According to r2SCAN+D3(BJ), ordered GaSe0.5S0.5 [R3m, no. 160] (+0.5% uniaxial strain along [1-100]) has an average transverse strain of -0.115 %.
At the r²SCAN level, Cu2Ni [I4/mmm, no. 139] (-2.4% uniaxial strain along [110]) shows an average transverse strain of 1.047 %.
According to r²SCAN, K3HCl2 [P-3m1] (+1.5% uniaxial strain along [11-20]) has an average transverse strain of -0.438 %.
At the r²SCAN level, GeSiC [P3m1, no. 156] (-2% uniaxial strain along [0001]) shows an average transverse strain of 0.739 %.
According to r²SCAN, InGeTe2 [R-3m, no. 166] (+1% uniaxial strain along [1-100]) has an average transverse strain of -0.326 %.
At the HSE06 level, ordered Mg0.5Hg0.5S [P3m1, no. 156] (+1.5% uniaxial strain along [1-100]) shows an average transverse strain of -0.531 %.
At the r²SCAN level, anatase titanium(IV) oxide (+0.5% uniaxial strain along [110]) shows an average transverse strain of -0.208 %.
At the r²SCAN level, delafossite CuAlO2 [R-3m] (+1% uniaxial strain along [0001]) shows an average transverse strain of -0.212 %.
According to r²SCAN, chalcopyrite CuBSe2 [I-42d, no. 122] (+1.5% uniaxial strain along [110]) has an average transverse strain of -0.393 %.
According to r²SCAN, NiPdCaP2 [I-4m2, no. 119] (+2.4% uniaxial strain along [001]) has an average transverse strain of -0.763 %.
According to r²SCAN, AlInMgO4 [R3m, no. 160] (+2% uniaxial strain along [0001]) has an average transverse strain of -0.569 %.
At the HSE06 level, ZnTe (zinc telluride) [P6422, no. 181] (+1.5% uniaxial strain along [0001]) shows an average transverse strain of -0.462 %.